Computed values

compound	space group	theory	formation energy [eV/atom]
CeLa$_{2}$O$_{5}$	#15	r2SCAN	-3.67